DFT results

With r²SCAN, we obtain for HfTa6Mo2 (C2/m) a per-atom electron population of the occupied Hf(5d) states of 3.0, an occupied Hf 5d band center relative to the Fermi level of -1.80 eV, a per-atom electron population of the occupied Ta(5d) states of 4.0, an occupied Ta 5d band center relative to the Fermi level of -1.89 eV, a per-atom electron population of the occupied Mo(4d) states of 5.4 and an occupied Mo 4d band center relative to the Fermi level of -1.92 eV.

Calculations on PdTeIBr (P-1, triclinic) with r²SCAN+rVV10 yield a per-atom electron population of the occupied I(5p) states of 5.2, an occupied I 5p band centre relative to the VBM of -2.71 eV, a per-atom electron population of the occupied Br(4p) states of 5.3 and an occupied Br 4p band centre relative to the VBM of -2.49 eV.

Calculations on Y2Ti2Ge2N (I4/mmm, tetragonal) with r²SCAN yield a per-atom electron population of the occupied Ge(4p) states of 3.3, an occupied Ge 4p band center relative to the Fermi level of -2.67 eV, a per-atom electron population of the occupied N(2p) states of 4.2 and an occupied N 2p band center relative to the Fermi level of -5.01 eV.

Calculations on Ba12SrPd7 (R-3, rhombohedral) with r²SCAN yield a per-atom electron population of the occupied Ba(5p) states of 6.0, an occupied Ba 5p band center relative to the Fermi level of -14.25 eV, a per-atom electron population of the occupied Pd(4d) states of 9.7 and an occupied Pd 4d band center relative to the Fermi level of -2.79 eV.

With r²SCAN, we obtain for V5RuGa2 (P-4m2, tetragonal) a per-atom electron population of the occupied V(3d) states of 4.0, an occupied V 3d band center relative to the Fermi level of -1.51 eV, a per-atom electron population of the occupied Ru(4d) states of 7.3, an occupied Ru 4d band center relative to the Fermi level of -2.85 eV, a per-atom electron population of the occupied Ga(4s) states of 1.2 and an occupied Ga 4s band center relative to the Fermi level of -7.37 eV.

With r²SCAN, we obtain for PdPtZn (I4mm, tetragonal) a per-atom electron population of the occupied Pd(4d) states of 9.5, an occupied Pd 4d band center relative to the Fermi level of -2.72 eV, a per-atom electron population of the occupied Pt(5d) states of 9.2, an occupied Pt 5d band center relative to the Fermi level of -2.98 eV, a per-atom electron population of the occupied Zn(3d) states of 10 and an occupied Zn 3d band center relative to the Fermi level of -7.23 eV.

With r²SCAN, we obtain for Rb2Pb3O6 (C2/m) a per-atom electron population of the occupied O(2p) states of 5.0 and an occupied O 2p band centre relative to the VBM of -2.48 eV.

Calculations on SrAg6Zn2 (P4/mmm, tetragonal) with r²SCAN yield a per-atom electron population of the occupied Ag(4d) states of 9.9, an occupied Ag 4d band center relative to the Fermi level of -4.84 eV, a per-atom electron population of the occupied Zn(3d) states of 10 and an occupied Zn 3d band center relative to the Fermi level of -7.51 eV.

With r²SCAN, we obtain for Gd6AmO12 (R-3, rhombohedral) a per-atom electron population of the occupied Am(5f) states of 5.7, an occupied Am 5f band centre relative to the VBM of -1.73 eV, a per-atom electron population of the occupied O(2p) states of 4.8 and an occupied O 2p band centre relative to the VBM of -2.02 eV.

Calculations on Yb5Si4 (Pnma, orthorhombic) with r²SCAN yield a per-atom electron population of the occupied Yb(5d) states of 1.8, an occupied Yb 5d band center relative to the Fermi level of -2.73 eV, a per-atom electron population of the occupied Yb(4f) states of 13.6, an occupied Yb 4f band center relative to the Fermi level of -0.71 eV, a per-atom electron population of the occupied Si(3p) states of 3.0 and an occupied Si 3p band center relative to the Fermi level of -2.07 eV.

Calculations on BiMnO(PO4) (P-1) with r²SCAN+U yield a per-atom electron population of the occupied P(3p) states of 1.0, an occupied P 3p band centre relative to the VBM of -6.22 eV, a per-atom electron population of the occupied O(2p) states of 5.1 and an occupied O 2p band centre relative to the VBM of -3.87 eV.

With r²SCAN+rVV10, we obtain for C15H10F2N2O5 (Pc) a per-atom electron population of the occupied N(2p) states of 2.8, an occupied N 2p band centre relative to the VBM of -6.70 eV, a per-atom electron population of the occupied F(2p) states of 5.2 and an occupied F 2p band centre relative to the VBM of -6.06 eV.